Computed values

Formula & System & Theory & Remark & Result \\
\hline
OH-terminated amorphous HfO$_{2}$ (6.7 OH nm⁻²) & reaction C11H19O2* + H2O → Hthd + OH* at a full inhibitor layer of 2,2,6,6-tetramethyl-3,5-heptanedione (enol) (bound by Hthd + OH* → C11H19O2* + H2O; 1.7 per nm²), 1.19 nm² supercell & r2SCAN+rVV10 & one patch of a glass that a learned potential made & r(O–Hf) for the bond formed, product structure 2.17 Å \\
clean (100) surface of TiN & reaction CCTBA → Co2(CO)5(C6H10)* + CO* (CCTBA = dicobalt hexacarbonyl tert-butylacetylene) at a full inhibitor layer of aniline (bound by aniline → C6H6N* + ½ H2; 4.5 per nm²), less one molecule per cell,, cell footprint 1.78 nm², gas pressure set to 10 Pa & transition-state theory on optB88-vdW//r2SCAN+rVV10 & not checked against measurements; the product can fall back, so it assumes a further step that takes 1 s; with estimated vibrations & log10(r$_{net}$ / s⁻¹) per site at 150 °C, competing reactions neglected -19.6; log10(r$_{net}$ / s⁻¹) per site at 250 °C, competing reactions neglected -18.8; log10(r$_{net}$ / s⁻¹) per site at 350 °C, competing reactions neglected -18.2 \\